Calculated properties

formula & system & theory & remark & TS energy relative to separated reactants [eV] \\
\hline
clean tungsten (110) surface & reaction C11H26NSi* + H2O → C11H27NOSi + H* at a full inhibitor layer of (dimethylamino)dimethyl(octyl)silane (bound by SiMe2(nOct)(NMe2) → SiC11H26N* + CH3*; 1.3 per nm²), 1.48 nm² cell & r2SCAN+rVV10 & this method missed its lab check on layers' densities and losses; crowded by its periodic images; the reference surface relaxed to a lower form & 1.06 \\